Calculated properties

| formula | symmetry | theory | result |
|---|---|---|---|
| Bi2PtZr3Hf3 | P-62m | r2SCAN | interband ε_2 at 3 eV 13; interband ε_2 at 5 eV 10 |
| Mo5GeB2 | I4/mcm | r2SCAN | atomic volume 12.8 Å³/atom |